{"compound": "bare TiC(100)", "system": "ordered monolayer of the amine C8H19N (R-NH2 → RNH2*, R = octyl), 3.57 molecules per nm², 1 per cell", "method": "r²SCAN+rVV10 on rev-vdW-DF2 geometries", "remark": "not checked against measurements", "reaction energy per molecule relative to the uncoated surface and gas-phase molecules (negative = favorable) [eV]": -1.58, "WF of the uncoated surface [eV]": 4.57}
{"compound": "unmodified AlN (10-10) surface", "system": "ordered monolayer of the phosphonic acid C6H6F9O3P (R-PO(OH)2 → RPO3H* + H*, R = 1H,1H,2H,2H-perfluorohexyl, H* on a surface anion), 2.16 molecules per nm², 1 per cell", "method": "optB88-vdW on rev-vdW-DF2 geometries", "remark": "not checked against measurements; protons moved, so the layer isn't quite the equation's product", "reaction energy per molecule relative to the uncoated surface and gas-phase molecules (negative = favorable) [eV]": -7.42}
{"compound": "bare Ir(111) substrate", "system": "ordered monolayer of the phosphonic acid C6H7O3P (R-PO(OH)2 → RPO3* + H2, R = phenyl), 5.24 molecules per nm², 2 per cell", "method": "BEEF-vdW on rev-vdW-DF2 geometries", "remark": "not checked against measurements; a thicker slab probably binds a little more strongly", "reaction energy per molecule relative to the uncoated surface and gas-phase molecules (negative = favorable) [eV]": -0.49}
{"compound": "unpassivated θ-TaN(0001), Ta-terminated", "system": "ordered monolayer of the carboxylic acid C5H10O2 (R-COOH → RCOO* + ½ H2, R = butyl), 5.38 molecules per nm², 2 per cell", "method": "BEEF-vdW on rev-vdW-DF2 geometries", "remark": "not checked against measurements; the uncoated surface has a lower, rebuilt form; a carboxylate has bent over, and binds through its carbon too", "reaction energy per molecule relative to the uncoated surface and gas-phase molecules (negative = favorable) [eV]": -2.44}
{"compound": "clean rutile TiO2(110) slab", "system": "ordered monolayer of the sulfonic acid C18H38O3S (R-SO3H → RSO3* + H*, R = octadecyl, H* on a surface anion), 3.49 molecules per nm², 2 per cell", "method": "optB88-vdW on rev-vdW-DF2 geometries", "remark": "not checked against measurements; sensitive to the slab's thickness", "reaction energy per molecule relative to the uncoated surface and gas-phase molecules (negative = favorable) [eV]": -4.04}
{"compound": "bare Rh(111)", "system": "ordered monolayer of the sulfonic acid C6H6O3S (R-SO3H → RSO3* + ½ H2, R = phenyl), 4.02 molecules per nm², 2 per cell", "method": "rev-vdW-DF2", "remark": "not checked against measurements", "reaction energy per molecule relative to the uncoated surface and gas-phase molecules (negative = favorable) [eV]": -1.48, "reaction energy per unit area relative to the uncoated surface and gas-phase molecules (negative = favorable) [eV/nm²]": -6.0, "WF of the uncoated surface [eV]": 5.45}
{"compound": "bare Au(111)", "system": "ordered monolayer of the carboxylic acid C7HF5O2 (R-COOH → RCOO* + ½ H2, R = pentafluorophenyl), 3.92 molecules per nm², 2 per cell", "method": "rev-vdW-DF2", "remark": "not checked against measurements; without the herringbone reconstruction", "reaction energy per molecule relative to the uncoated surface and gas-phase molecules (negative = favorable) [eV]": -0.22, "reaction energy per unit area relative to the uncoated surface and gas-phase molecules (negative = favorable) [eV/nm²]": -0.9, "WF of the uncoated surface [eV]": 5.50}
{"compound": "bare La2O3(0001) in its hexagonal polymorph", "system": "ordered monolayer of the carboxylic acid C11H5F17O2 (R-COOH → RCOO* + H*, R = 1H,1H,2H,2H-perfluorodecyl, H* on a surface anion), 2.49 molecules per nm², 1 per cell", "method": "rev-vdW-DF2", "remark": "not checked against measurements; includes a rearrangement of the surface", "reaction energy per molecule relative to the uncoated surface and gas-phase molecules (negative = favorable) [eV]": -2.53, "reaction energy per unit area relative to the uncoated surface and gas-phase molecules (negative = favorable) [eV/nm²]": -6.3}